DFT results

SevenNet-l3i5 (machine-learned potential) predicts that K2AgAs (Cmcm) has a formation energy of -0.4 eV atom⁻¹. PBEsol gives a neutral Ga-on-Cu antisite in Cu2GaInO4 (P-3m1) (32-atom cell, from the pure elements) a formation energy E$_{f}$ of -0.1 eV. LDA (VWN) predicts that a (010) film of IrPt (about 8 Å thick, with Co for the outermost Ir) has a net magnetization of 0.6 μ_B/atom. PET-OMAD-S (machine-learned potential) gives a neutral Ag vacancy in beta-AgMgSb (P4/nmm) (24-atom cell, from the pure elements) a formation energy E$_{f}$ of 0.3 eV.